Cl substituting for Co at the coincidence interface of B20 CoSi(001) with Ti-terminated TiN(111), substituting on the most open Co site, one solute atom per 1.15 nm², matched at 6:15 surface cells, rotated by 0°, TiN strained by 1.5% and -2.4% by DFT (r2SCAN) (remark: not checked against measurements; an idealized interface, with no sites tried inside the TiN; the host has moments that may be an artifact; the interface was relaxed in a higher electronic state; the solute relaxes over 1 Å off that site) => segregation energy from a substitutional site in bulk CoSi (negative if bound) -3.51 eV